| Crystal | Symmetry | Functional | Result |
|---|---|---|---|
| CsRbMgBr₄ | P2₁/m | r²SCAN+rVV10 shifted to the HSE06 gap | refractive index along the b axis at 589 nm 1.70; index of refraction for 589 nm light polarized perpendicular to the bc-plane 1.70; index of refraction for c-polarized light (589 nm) 1.71 |
| TlEuCl3 | Cmcm | r²SCAN+rVV10 shifted to the HSE06 gap | refractive index at 589 nm for light polarized along a 1.98; refractive index along the b axis at 589 nm 1.91; index of refraction for c-polarized light (589 nm) 1.91 |